Calculations on ordered Hf0.5Zr0.5O2 (Cmmm) (-1% (001) biaxial strain) with PBEsol yield a static dielectric constant ε_0 of 29.7. As measured, Hf0.5Zr0.5O2 (alloy, mixed orthorhombic/tetragonal) has a static permittivity of 36 (298 K, 10 nm ALD film, oxygen-rich (10 s ozone dose), 1 kHz, zero bias, small-signal capacitance).